Simulation summary

monoclinic La3Au3Al5Ga [Cm] by r2SCAN => volume 22.6 A^3/atom
monoclinic Tl3InTe2 [Cm] by PET-OMAD-S (machine-learned potential) => bulk modulus B 22 GPa
ZnO [R3m], neutral O vacancy (site 1 of 3), 24-atom cell, O-rich by PBEsol => formation energy 3.88 eV
orthorhombic BaSrNiH4 [Cmcm] by vdW-DF3-opt2 (remark: doubtful) => directional harmonic mean hole mass ⟨1/m_h*⟩⁻¹ 1.172 m0
triclinic MgCd3Hg3S7 [P1], Cu_{Cd} (site 1 of 3), site fraction 1/6 by HSE06 (remark: doubtful: a missing or small moment may come from starting with too little spin, or none) => theoretical largest gap near E_F 1.233 eV, net μ_spin per cell 0.000 μ_B, largest atomic spin magnetic moment 0.000 μ_B
tetragonal BaYBi (100) surface [I4/mmm], d_slab = 9.8 Å by PBEsol => mean density of states in a window of roughly ±0.2 eV centred on E_F 1.257 states/eV per atom
MgCd3HgTe5 [Cm], (010) surface, 4.6 Å film by WC (remark: doubtful: it includes the strain energy of another functional's geometry) => E_surf 0.29 J/m²
orthorhombic RhPd6Pt2 [Immm] by r2SCAN => theoretical band-gap energy 0.00 eV
monoclinic CdC4N2H4Cl2 (100) surface [C2/m], d_slab = 17.3 Å by HISS => electron affinity 3.51 eV
cubic Pt3Bi2Se2 [I213], Sn_{Pt}, site fraction 1/12 by PBEsol => mean density of states in a window of roughly ±0.4 eV centred on E_F 0.310 states/eV per atom
chalcopyrite zinc germanium diarsenide, W_{Ge}, site fraction 1/10 by DD-r2SCANH => theoretical largest gap near E_F 0.937 eV, theoretical energy separation between the highest filled and lowest empty states 0.937 eV, net μ_spin per cell 2 μ_B, largest atomic spin magnetic moment 1.213 μ_B; vs observed: undoped ZnGeAs2 (chalcopyrite, I-42d): band gap = 1.16 eV
CuCrO2 [Cmcm], Cd substituting for Cu, 1 in 8 by HSE06 (remark: doubtful) => net μ_spin per cell 0.500 μ_B, largest atomic spin magnetic moment 2.840 μ_B